We ran r²SCAN on HfTa5N6 [C2/m] (remark: doubtful: it includes the strain energy of another functional's geometry) and found that its formation energy is -1.17 eV atom⁻¹.
When the (100) facet of TiVO4 [I-4m2] (5.7 Å slab) is calculated with GGA-PBE, the density of states within about 0.2 eV of the Fermi energy is 0.255 states/eV per atom, the near-EF spin polarization is 75.44 % and the maximum site-projected spin moment is 0.668 Bohr magnetons.